crystal; space group; theory; mean atomic volume [Å^3/atom]
SmFeSb2; #129; DFT-PBE; 23.5
Cs2PbO2; #2; r2SCAN+rVV10; 27.8
UAu3Si; #107; DFT-PBE; 20.1
SrBe2P2; #139; HSEsol; 16.4